Formula, Case, Theory, Strongest force attracting the GeF species back towards the surface [eV/Å], Outward normal displacement Δz of GeF at the force maximum [Å], Polar emission angle of GeF on clearing the surface [°], Tangential translational energy of the GeF fragment as it breaks free of the surface [eV], "Internal kinetic energy E_kin,int of GeF on clearing the surface [eV]", Slab kinetic energy at the moment of GeF escape [eV]
"initially bare Ge(100), with buckled dimers (p(2×2)), then modified (added F: 4.7 per nm²)", "recoil ejection of GeF from the surface, kick along the outward normal to the group GeF as a whole, which has 3 Ge-Ge bonds to the surface and whose Ge lies 1.64 Å below the highest atom, 1.28 nm² cell at 0 K, one trajectory after a recoil of 6.046 eV", r²SCAN molecular dynamics, 3.34, 0.97, 32, 0.21, 0.05, 0.63